Within DFT (LDA), Ge3Bi2Se2Te4 (R3m, No. 160) is found to have an enthalpy of formation of -0.11 eV/atom.
Within PET-OMat-S (machine-learned potential), WV2C2Si (P6_3/mmc, No. 194) is found to have an enthalpy of formation of -0.34 eV/atom.
Within revTPSS, Sc2SiTe (R3m, No. 160) is found to have an enthalpy of formation of -0.95 eV/atom.
Within MS-B86bl, Pb4ZnS3Se2 (R3m, No. 160) is found to have an enthalpy of formation of -0.39 eV/atom.
Within GAM, Ti2NbIr (Ama2) is found to have an enthalpy of formation of -0.40 eV/atom.
Mo2S2SeTe (Cm, No. 8) was studied in DFT (LDA) (remark: doubtful: it includes the strain energy of another functional's geometry), where its enthalpy of formation equals -0.76 eV/atom.
Within PET-OMat-S (machine-learned potential), ScRhNiHg (F-43m, No. 216) is found to have an enthalpy of formation of -0.37 eV/atom.
Ca3MgO4 (Cmmm) was studied in RPA@r2SCAN, where its enthalpy of formation equals -3.11 eV/atom.